First-principles data

[r2SCAN+rVV10] LiBaF3 in Pm-3m: density = 5.38 g/cm³, cohesive energy = 5.15 eV/atom; vs observed: density 5.237 g/cm³ (cubic, 293 K, X-ray density)
[optB86b-vdW] MgAl2As2S4 in P-3m1: density = 3.00 g/cm³, energy above competing phases = 47 meV/atom
[r²SCAN] zirconium titanate (ZrTiO4) in Cmm2: density = 4.77 g/cm³, energy above competing phases = 69 meV/atom; vs observed: ZrTiO4 (orthorhombic, Pbcn): density 5.15 g/cm³ (theoretical density from unit cell)
[r²SCAN] CaFeN2 in I-42d: density = 4.16 g/cm³, energy above competing phases = 116 meV/atom, cohesive energy = 4.63 eV/atom, states at Fermi level = 0.31 per eV per atom
[r²SCAN] zinc iodate (Zn(IO3)2) in P21: density = 5.15 g/cm³, energy above competing phases = -88 meV/atom, cohesive energy = 2.96 eV/atom; vs observed: Zn(IO3)2 (phase not stated): density 5.063 g/cm³ (278 K)
[r2SCAN+rVV10] CaBiI in P21/m: density = 6.40 g/cm³, energy above competing phases = 31 meV/atom, states at Fermi level = 0.08 per eV per atom
[r²SCAN] Zn4O(BO3)2 in P1: density = 4.42 g/cm³, cohesive energy = 4.90 eV/atom
[r²SCAN] Cs3AsO4 in I-43m: density = 4.54 g/cm³, cohesive energy = 3.77 eV/atom
[r2SCAN+rVV10] LiIn3P2S2 in P-4m2: density = 4.14 g/cm³, energy above competing phases = 11 meV/atom, cohesive energy = 3.58 eV/atom
[r²SCAN] BaSr in Fd-3m: density = 3.10 g/cm³, cohesive energy = 1.91 eV/atom
[r²SCAN] La2TbS4 in I-42d: density = 5.86 g/cm³, energy above competing phases = 87 meV/atom, states at Fermi level = 0.83 per eV per atom
[r²SCAN] Na4Hf3F15 in R-3: density = 5.77 g/cm³, cohesive energy = 5.27 eV/atom, states at Fermi level = 0.25 per eV per atom
[r2SCAN+rVV10] Rb3Pd2H5 in Immm: density = 4.59 g/cm³, energy above competing phases = 67 meV/atom, cohesive energy = 2.55 eV/atom, states at Fermi level = 0.25 per eV per atom
[r²SCAN] LiCdBi in F-43m: density = 6.90 g/cm³, energy above competing phases = 48 meV/atom, cohesive energy = 1.94 eV/atom, states at Fermi level = 0.02 per eV per atom
[r²SCAN] Rb2Pb2O3 in I213: density = 6.25 g/cm³, energy above competing phases = -58 meV/atom, cohesive energy = 3.63 eV/atom
[r²SCAN] Ti2NbO2N3 in C2/m: density = 4.57 g/cm³, energy above competing phases = 11 meV/atom, cohesive energy = 6.58 eV/atom
[r2SCAN+rVV10] Hf2NbIn in P4/mmm: density = 11.36 g/cm³, cohesive energy = 5.89 eV/atom, states at Fermi level = 0.825 per eV per atom
[r²SCAN] Li4TiS3Br2 in Imm2: density = 3.05 g/cm³, energy above competing phases = 36 meV/atom, cohesive energy = 3.84 eV/atom
[r²SCAN] RaAg2 in Fd-3m: density = 8.83 g/cm³, energy above competing phases = 175 meV/atom, cohesive energy = 2.46 eV/atom, states at Fermi level = 0.28 per eV per atom
[r²SCAN] Zr5AgSn3 in P63/mcm: density = 7.81 g/cm³, energy above competing phases = 13 meV/atom, cohesive energy = 5.12 eV/atom, states at Fermi level = 0.69 per eV per atom
[r²SCAN] Sr2Y5As4 in P-3m1: density = 4.42 g/cm³, energy above competing phases = 48 meV/atom, cohesive energy = 4.52 eV/atom, states at Fermi level = 0.26 per eV per atom
[r²SCAN] YOs2 in Fd-3m: density = 14.51 g/cm³, cohesive energy = 7.07 eV/atom, states at Fermi level = 1.046 per eV per atom
[r²SCAN] rhodium trifluoride (RhF3) in R-3c: density = 5.67 g/cm³, energy above competing phases = -268 meV/atom, cohesive energy = 3.83 eV/atom
[r2SCAN+rVV10] NiCr2Se2S2 in C2/m: density = 5.23 g/cm³, energy above competing phases = 1 meV/atom, cohesive energy = 4.22 eV/atom